1. RbAlF4 (space group I4/mcm): r2SCAN formation energy -3.7 eV/atom
2. Nb5Sr2O10 (space group Amm2, orthorhombic): r2SCAN formation energy -2.9 eV/atom
3. cesium periodate (CsIO4) (space group I41/amd, tetragonal): r2SCAN formation energy -0.7 eV/atom
4. Al4Gd3Eu (space group I4/mmm, tetragonal): PBE formation energy -0.4 eV/atom
5. SnRh4Mn2Ge (space group P4/nmm, tetragonal): r2SCAN formation energy -0.6 eV/atom
6. luzonite Cu3AsS4: HSEsol formation energy -0.3 eV/atom [observed: Cu3AsS4 (phase not stated): formation enthalpy = -172.2 kJ/mol (298 K, EMF)]
7. scandium chromite (ScCrO3) (space group Pnma, orthorhombic): PBE formation energy -2.7 eV/atom
8. alpha-lithium orthoborate: r2SCAN+rVV10 formation energy -2.4 eV/atom
9. W8VP (space group Imm2, orthorhombic), non-spin-polarized: r2SCAN formation energy -0.1 eV/atom
10. MnSeO3 (space group P-31m): r2SCAN+U formation energy -1.4 eV/atom [observed: MnSeO3 (amorphous): formation enthalpy = -165.9 kcal/mol (298 K, solution calorimetry)]
11. CaLi2Si (space group P63/mmc, hexagonal): r2SCAN formation energy -0.3 eV/atom
12. InBa2SbO6 (space group Fm-3m, cubic): r2SCANh formation energy -2.4 eV/atom
13. AgAsO3 (space group P-1, triclinic): PBEsol formation energy -0.9 eV/atom
14. lead bismuth oxyiodide (PbBiO2I) (space group Cmcm, orthorhombic): HSE06 formation energy -1.1 eV/atom
15. Nb6O13 (space group C2/m): PBEsol formation energy -2.6 eV/atom
16. Tl4HgSe3 (space group Ibam): r2SCAN+rVV10 formation energy -0.4 eV/atom